| Formula | Space group | Method | Energy of formation [eV per atom] |
|---|---|---|---|
| Mg₂O₃Zn | P3̄m1 | r2SCAN meta-GGA | -2.49 |
| Cs2Al2As2O7 | Imm2 | r2SCAN meta-GGA | -2.31 |
| As₂CoZr₆ | P6̄2m | r2SCAN meta-GGA | -0.78 |
| Sm2MgIrO6 | P21/c | r2SCAN meta-GGA | -2.77 |